At the PBEsol on HSE06 geometries level, a defect pair of Sn incorporated on the Zn sublattice and a vacant Zn site in B4 zinc oxide (defect charge +1, electron spin 1/2, point symmetry ~C1) shows a summed spin population Σρ(O) of 0.87 electrons, a summed spin population Σρ(Sn) of 0.00 electrons and a summed spin population Σρ(Zn) of 0.13 electrons.
According to r²SCAN on HSE06 geometries, Re on Si's site in alpha-quartz SiO2 (space group P3221) (charge -1, spin 2, about C2 symmetry) (remark: the ground state is unsure) has a summed spin population Σρ(O) of 0.83 electrons, a summed spin population Σρ(Re) of 3.11 electrons and a summed spin population Σρ(Si) of 0.06 electrons.
According to DD-PBE0 on HSE06 geometries, a Zr self-interstitial in monoclinic zirconium dioxide (defect charge -1, electron spin 1/2, point symmetry ~C1) has a summed spin population Σρ(O) of 0.25 electrons and a summed spin population Σρ(Zr) of 0.74 electrons.
According to DD-PBE0 on HSE06 geometries, a vacant Ti site in anatase titanium dioxide (charge state -1, total spin 1/2, point group approx. Cs) (remark: this charge is never the stable one; the state is in doubt) has a summed spin population Σρ(O) of 1.02 electrons and a summed spin population Σρ(Ti) of -0.02 electrons.